First-principles data

With DFT (r2SCAN), we obtain for a Zn atom (neighbours O at 1.91, 1.94, 1.95 and 2.12 Å; H at 1.82 Å; nearest metal In at 3.22 Å; 1.82 Å from the defect) at interstitial H (charge 0; as H on metal; nearest metals Zn at 1.8 Å, Ga at 2.7 Å, Zn at 2.8 Å, Ga at 3.1 Å and Ga at 3.2 Å) in amorphous InGaZnO$_4$ generated with a cooling rate of 3 K/ps (remark: a learned potential made the glass; the isotropic part lacks core polarization; this form is never the stable one in HSE06) an A$_{iso}$(⁶⁷Zn) of -59.7 MHz, a principal ⁶⁷Zn HFCC (smallest in magnitude) of -39.7 MHz, a ⁶⁷Zn hyperfine principal value (intermediate in magnitude) of -64.6 MHz and a principal ⁶⁷Zn hyperfine coupling constant of largest magnitude of -74.8 MHz.
With LAK on r2SCAN geometries, we obtain for a Zn atom (neighbours O at 1.91 and 1.91 Å; nearest metal Zn at 2.61 Å; 2.23 Å from the defect) with the most spin in its sphere at an O vacancy holding one H (charge 0; as H on metal; the missing O was bonded to 4 Zn; nearest metals Zn at 1.7 Å, Zn at 2.1 Å, Zn at 2.2 Å, Zn at 2.7 Å and Ga at 3.2 Å) in Ga-Zn-O in the amorphous phase (Ga:Zn at. ratio 1:5) (remark: not checked against measurements; a learned potential made the glass; it may ionize in a larger cell; the isotropic part lacks core polarization; this form is never the stable one in HSE06) an A$_{iso}$(⁶⁷Zn) of 532 MHz, a principal ⁶⁷Zn HFCC (smallest in magnitude) of 523 MHz, a ⁶⁷Zn hyperfine principal value (intermediate in magnitude) of 525 MHz and a principal ⁶⁷Zn hyperfine coupling constant of largest magnitude of 548 MHz.
With DFT (r2SCAN), we obtain for a Zn atom (neighbours O at 1.89, 1.95 and 2.01 Å; nearest metal Ga at 2.62 Å; 2.51 Å from the defect) at an O vacancy holding one H (charge 0; as H on metal; the missing O was bonded to 2 Ga and 1 Zn; nearest metals Ga at 1.6 Å, Ga at 1.9 Å, Zn at 2.5 Å, Zn at 3.0 Å and Zn at 3.3 Å) in Ga-Zn-O in the amorphous phase (Ga:Zn at. ratio 1:1) (remark: not checked against measurements; a learned potential made the glass; the isotropic part lacks core polarization; this form is never the stable one in HSE06) an A$_{iso}$(⁶⁷Zn) of 110 MHz, a principal ⁶⁷Zn HFCC (smallest in magnitude) of 97.0 MHz, a ⁶⁷Zn hyperfine principal value (intermediate in magnitude) of 100 MHz and a principal ⁶⁷Zn hyperfine coupling constant of largest magnitude of 133 MHz.
Calculations on a Zn atom (neighbours O at 1.91, 1.92 and 2.00 Å; nearest metal Zn at 3.00 Å; 2.01 Å from the defect) at an O vacancy (charge +1; the missing O was bonded to 1 In and 3 Zn; nearest metals Zn at 1.9 Å, Zn at 2.0 Å, Zn at 2.4 Å, In at 2.6 Å and Zn at 3.1 Å) in In-Zn-O in the amorphous phase (In:Zn at. ratio 1:3) with HSE06 on r2SCAN geometries (remark: not checked against measurements; a learned potential made the glass; it may ionize in a larger cell; the isotropic part lacks core polarization; this form is never the stable one in HSE06) yield an A$_{iso}$(⁶⁷Zn) of 145 MHz, a principal ⁶⁷Zn HFCC (smallest in magnitude) of 137 MHz, a ⁶⁷Zn hyperfine principal value (intermediate in magnitude) of 139 MHz and a principal ⁶⁷Zn hyperfine coupling constant of largest magnitude of 159 MHz.
Calculations on a Zn atom (neighbours O at 1.98, 1.98, 2.00 and 2.27 Å; nearest metal Ga at 2.83 Å; 2.04 Å from the defect) at an O vacancy (charge +1; the missing O was bonded to 1 In and 2 Zn; nearest metals Zn at 2.0 Å, Zn at 2.3 Å, In at 2.3 Å, Ga at 3.3 Å and Ga at 3.5 Å) in non-crystalline In–Ga–Zn oxide with [In]:[Ga]:[Zn] = 1:1:2 with LAK on r2SCAN geometries (remark: not checked against measurements; a learned potential made the glass; it may ionize in a larger cell; the isotropic part lacks core polarization; this form is never the stable one in HSE06) yield an A$_{iso}$(⁶⁷Zn) of 57.6 MHz, a principal ⁶⁷Zn HFCC (smallest in magnitude) of 55.6 MHz, a ⁶⁷Zn hyperfine principal value (intermediate in magnitude) of 56.6 MHz and a principal ⁶⁷Zn hyperfine coupling constant of largest magnitude of 60.7 MHz.
With LAK on r2SCAN geometries, we obtain for a Zn atom (neighbours O at 1.93, 1.98, 2.01 and 2.33 Å; nearest metal Zn at 2.73 Å; 3.74 Å from the defect) at an O vacancy (charge +1; the missing O was bonded to 2 Ga and 1 Zn; nearest metals Ga at 1.7 Å, Zn at 2.6 Å, Zn at 3.1 Å, Ga at 3.2 Å and Zn at 3.5 Å) in amorphous In-Ga-Zn oxide (In:Ga:Zn = 1:3:6) (remark: not checked against measurements; a learned potential made the glass; the isotropic part lacks core polarization; this form is never the stable one in HSE06) an A$_{iso}$(⁶⁷Zn) of 11.1 MHz, a principal ⁶⁷Zn HFCC (smallest in magnitude) of 11.0 MHz, a ⁶⁷Zn hyperfine principal value (intermediate in magnitude) of 11.0 MHz and a principal ⁶⁷Zn hyperfine coupling constant of largest magnitude of 11.3 MHz.
With HSE06 on r2SCAN geometries, we obtain for a Zn atom (neighbours O at 1.93, 1.96, 2.03 and 2.17 Å; nearest metal Zn at 3.02 Å; 4.6 Å from the defect) at an O vacancy (charge +1; the missing O was bonded to 4 Zn; nearest metals Zn at 1.8 Å, Zn at 2.0 Å, Zn at 2.1 Å, Ga at 2.9 Å and Zn at 3.0 Å) in Ga-Zn-O in the amorphous phase (Ga:Zn at. ratio 1:2) (remark: not checked against measurements; a learned potential made the glass; the isotropic part lacks core polarization; this form is never the stable one in HSE06) an A$_{iso}$(⁶⁷Zn) of 12.9 MHz, a principal ⁶⁷Zn HFCC (smallest in magnitude) of 12.3 MHz, a ⁶⁷Zn hyperfine principal value (intermediate in magnitude) of 12.7 MHz and a principal ⁶⁷Zn hyperfine coupling constant of largest magnitude of 13.9 MHz.
Calculations on a Zn atom (neighbours O at 1.95, 1.96 and 1.97 Å; nearest metal Zn at 2.84 Å; 2.08 Å from the defect) with the most spin in its sphere at an O vacancy (charge +1; the missing O was bonded to 4 Zn; nearest metals Zn at 1.9 Å, Zn at 2.1 Å, Zn at 2.3 Å, Zn at 3.1 Å and In at 3.5 Å) in non-crystalline In–Ga–Zn oxide with [In]:[Ga]:[Zn] = 1:1:4 with HSE06 on r2SCAN geometries (remark: not checked against measurements; a learned potential made the glass; the isotropic part lacks core polarization; this form is never the stable one in HSE06) yield an A$_{iso}$(⁶⁷Zn) of 253 MHz, a principal ⁶⁷Zn HFCC (smallest in magnitude) of 243 MHz, a ⁶⁷Zn hyperfine principal value (intermediate in magnitude) of 243 MHz and a principal ⁶⁷Zn hyperfine coupling constant of largest magnitude of 272 MHz.
With LAK on r2SCAN geometries, we obtain for a Zn atom (neighbours O at 1.96, 2.04, 2.13, 2.19 and 2.29 Å; nearest metal Zn at 2.77 Å; 4.29 Å from the defect) at interstitial H (charge 0; as H on metal; nearest metals Zn at 1.7 Å, Ga at 2.8 Å, Ga at 2.8 Å, Zn at 3.0 Å and Zn at 3.1 Å) in amorphous In-Ga-Zn oxide (In:Ga:Zn = 1:3:2) (remark: a learned potential made the glass; the structure isn't a minimum in HSE06; the isotropic part lacks core polarization; this form is never the stable one in HSE06) an A$_{iso}$(⁶⁷Zn) of -1.7 MHz, a principal ⁶⁷Zn HFCC (smallest in magnitude) of 0.8 MHz, a ⁶⁷Zn hyperfine principal value (intermediate in magnitude) of -2.5 MHz and a principal ⁶⁷Zn hyperfine coupling constant of largest magnitude of -3.4 MHz.
Calculations on a Zn atom (neighbours O at 1.94, 2.10, 2.10, 2.11 and 2.19 Å; H at 1.89 Å; nearest metal Zn at 2.84 Å; 1.89 Å from the defect) at interstitial H (charge 0; as H on metal; nearest metals Zn at 1.7 Å, Zn at 1.9 Å, Zn at 2.7 Å, In at 3.0 Å and Zn at 3.1 Å) in non-crystalline In–Ga–Zn oxide with [In]:[Ga]:[Zn] = 3:1:2 with DFT (r2SCAN) (remark: a learned potential made the glass; the structure isn't a minimum in HSE06; the isotropic part lacks core polarization; this form is never the stable one in HSE06) yield an A$_{iso}$(⁶⁷Zn) of -17.9 MHz, a principal ⁶⁷Zn HFCC (smallest in magnitude) of -8.3 MHz, a ⁶⁷Zn hyperfine principal value (intermediate in magnitude) of -21.7 MHz and a principal ⁶⁷Zn hyperfine coupling constant of largest magnitude of -23.8 MHz.
With HSE06 on r2SCAN geometries, we obtain for a Zn atom (neighbours O at 1.94, 2.02 and 2.02 Å; H at 1.80 Å; nearest metal Ga at 2.78 Å; 1.8 Å from the defect) at an O vacancy holding one H (charge 0; as H on metal; the missing O was bonded to 2 Ga and 1 Zn; nearest metals Ga at 1.7 Å, Ga at 2.1 Å, Zn at 2.2 Å, Ga at 3.1 Å and Ga at 3.3 Å) in Ga-Zn-O in the amorphous phase (Ga:Zn at. ratio 2:1) (remark: not checked against measurements; a learned potential made the glass; it may ionize in a larger cell; the isotropic part lacks core polarization; this form is never the stable one in HSE06) an A$_{iso}$(⁶⁷Zn) of 46.5 MHz, a principal ⁶⁷Zn HFCC (smallest in magnitude) of 44.5 MHz, a ⁶⁷Zn hyperfine principal value (intermediate in magnitude) of 45.1 MHz and a principal ⁶⁷Zn hyperfine coupling constant of largest magnitude of 50.0 MHz.
With DFT (r2SCAN), we obtain for a Zn atom (neighbours O at 1.97, 1.97, 2.01 and 2.13 Å; H at 1.83 Å; nearest metal Ga at 2.85 Å; 1.83 Å from the defect) at interstitial H (charge 0; as H on metal; nearest metals Zn at 1.8 Å, Zn at 2.3 Å, Ga at 2.5 Å, Ga at 2.9 Å and Ga at 3.1 Å) in Ga-Zn-O in the amorphous phase (Ga:Zn at. ratio 5:1) (remark: a learned potential made the glass; the isotropic part lacks core polarization; this form is never the stable one in HSE06) an A$_{iso}$(⁶⁷Zn) of -36.2 MHz, a principal ⁶⁷Zn HFCC (smallest in magnitude) of -21.5 MHz, a ⁶⁷Zn hyperfine principal value (intermediate in magnitude) of -40.0 MHz and a principal ⁶⁷Zn hyperfine coupling constant of largest magnitude of -47.1 MHz.
With LAK on r2SCAN geometries, we obtain for a Zn atom (neighbours O at 1.85, 1.96 and 2.06 Å; nearest metal Zn at 2.57 Å; 1.89 Å from the defect) with the most spin in its sphere at an O vacancy (charge +1; the missing O was bonded to 1 In, 1 Ga and 2 Zn; nearest metals Zn at 1.9 Å, Zn at 1.9 Å, Ga at 2.0 Å, In at 2.4 Å and In at 3.3 Å) in non-crystalline In–Ga–Zn oxide with [In]:[Ga]:[Zn] = 2:3:1 (remark: not checked against measurements; a learned potential made the glass; the structure isn't a minimum in HSE06; the isotropic part lacks core polarization; this form is never the stable one in HSE06) an A$_{iso}$(⁶⁷Zn) of 266 MHz, a principal ⁶⁷Zn HFCC (smallest in magnitude) of 252 MHz, a ⁶⁷Zn hyperfine principal value (intermediate in magnitude) of 255 MHz and a principal ⁶⁷Zn hyperfine coupling constant of largest magnitude of 290 MHz.
With LAK on r2SCAN geometries, we obtain for a Zn atom (neighbours O at 1.95, 1.99, 2.04 and 2.44 Å; nearest metal Zn at 2.97 Å; 1.84 Å from the defect) at an O vacancy (charge +1; the missing O was bonded to 4 Zn; nearest metals Zn at 1.8 Å, Zn at 1.8 Å, Zn at 1.9 Å, Zn at 2.1 Å and Ga at 3.4 Å) in amorphous In-Ga-Zn oxide (In:Ga:Zn = 5:1:6) (remark: not checked against measurements; a learned potential made the glass; it may ionize in a larger cell; the isotropic part lacks core polarization; this form is never the stable one in HSE06) an A$_{iso}$(⁶⁷Zn) of 137 MHz, a principal ⁶⁷Zn HFCC (smallest in magnitude) of 129 MHz, a ⁶⁷Zn hyperfine principal value (intermediate in magnitude) of 130 MHz and a principal ⁶⁷Zn hyperfine coupling constant of largest magnitude of 151 MHz.